Calculated properties

[r²SCAN] MnNiRuAl (F-43m): imaginary part of the interband dielectric function at 3 eV = 16, imaginary part of the interband dielectric function at 5 eV = 7.9
[r²SCAN] DyRh2B2C (I4/mmm, #139): imaginary part of the interband dielectric function at 3 eV = 15, imaginary part of the interband dielectric function at 5 eV = 6.9
[r²SCAN] Ta4GaC2P (P-6m2, #187): imaginary part of the interband dielectric function at 3 eV = 18, imaginary part of the interband dielectric function at 5 eV = 11
[r²SCAN] Hf3RuZn2 (P4/mmm, #123): imaginary part of the interband dielectric function at 3 eV = 13, imaginary part of the interband dielectric function at 5 eV = 11